TaNiP (space group Pnma) by DFT-PBEsol → energy of formation -0.9 eV per atom